Calculated properties

r2SCAN+rVV10 run on InSbTe (R-3m, rhombohedral) finished: volumetric mass density = 5.74 g cm⁻³, energy above the lowest-energy combination of other phases = 35 meV/atom, E_coh = 2.91 eV per atom, electronic density of states at the Fermi level N(E_F) = 0.03 per eV per atom
r2SCAN+U run on Li7Mn9Rh7O32 (Cm) finished: volumetric mass density = 5.17 g cm⁻³, energy above the lowest-energy combination of other phases = 8 meV/atom
DFT (r2SCAN) run on BaLaO5Ta (Pnma, orthorhombic), no spin finished: volumetric mass density = 7.18 g cm⁻³, E_coh = 6.93 eV per atom
DFT (r2SCAN) run on Ag2O5RuSc (I4mm, tetragonal) finished: volumetric mass density = 6.17 g cm⁻³, energy above the lowest-energy combination of other phases = 289 meV/atom, E_coh = 4.63 eV per atom, electronic density of states at the Fermi level N(E_F) = 0.23 per eV per atom
DFT (r2SCAN) run on LiHo3S4 (Pm-3m) finished: volumetric mass density = 6.49 g cm⁻³, energy above the lowest-energy combination of other phases = -15 meV/atom, electronic density of states at the Fermi level N(E_F) = 0.20 per eV per atom
DFT (r2SCAN) run on InN2Ti (P3, trigonal) finished: volumetric mass density = 6.15 g cm⁻³, energy above the lowest-energy combination of other phases = 101 meV/atom, E_coh = 5.10 eV per atom, electronic density of states at the Fermi level N(E_F) = 0.19 per eV per atom
DFT (r2SCAN) run on O4TiV2 (Fd-3m, cubic) finished: volumetric mass density = 4.67 g cm⁻³, energy above the lowest-energy combination of other phases = 13 meV/atom, E_coh = 6.40 eV per atom
DFT (r2SCAN) run on Ta2MoO8 (Cm) finished: volumetric mass density = 6.39 g cm⁻³, energy above the lowest-energy combination of other phases = 40 meV/atom, E_coh = 6.72 eV per atom
r2SCAN+rVV10 run on β-Ge2Mo, no spin finished: volumetric mass density = 8.95 g cm⁻³, E_coh = 4.85 eV per atom, electronic density of states at the Fermi level N(E_F) = 0.113 per eV per atom; vs measured: Ge2Mo (β, MoSi2 type, I4/mmm): density = 8.91 g/cm³ (X-ray)
r2SCAN+rVV10 run on La2O5Sb (P-1, triclinic) finished: volumetric mass density = 6.29 g cm⁻³, energy above the lowest-energy combination of other phases = 74 meV/atom, E_coh = 6.17 eV per atom
r2SCAN+U run on La4Cu3WO12 (P63/mmc) finished: volumetric mass density = 6.20 g cm⁻³, energy above the lowest-energy combination of other phases = 28 meV/atom
DFT (r2SCAN) run on O4TiZr (Cmcm, orthorhombic) finished: volumetric mass density = 4.08 g cm⁻³, energy above the lowest-energy combination of other phases = 165 meV/atom, E_coh = 6.99 eV per atom; vs measured: O4TiZr (orthorhombic, Pbcn): density = 5.15 g/cm³ (theoretical density from unit cell)
DFT (r2SCAN) run on KLi6N3Ni2 (P-3m1, trigonal) finished: volumetric mass density = 2.67 g cm⁻³, E_coh = 3.16 eV per atom, electronic density of states at the Fermi level N(E_F) = 0.137 per eV per atom
r2SCAN+rVV10 run on Nb4S16Ta3Ti2W (P-6m2, hexagonal) finished: volumetric mass density = 6.03 g cm⁻³, E_coh = 5.97 eV per atom, electronic density of states at the Fermi level N(E_F) = 0.233 per eV per atom
r2SCAN+U run on Co2O8Zn5 (Cm, monoclinic) finished: volumetric mass density = 5.62 g cm⁻³, energy above the lowest-energy combination of other phases = 120 meV/atom
r2SCAN+rVV10 run on AgAu4Zn4Ga (P4/m) finished: volumetric mass density = 13.05 g cm⁻³, energy above the lowest-energy combination of other phases = 48 meV/atom, E_coh = 2.94 eV per atom, electronic density of states at the Fermi level N(E_F) = 0.21 per eV per atom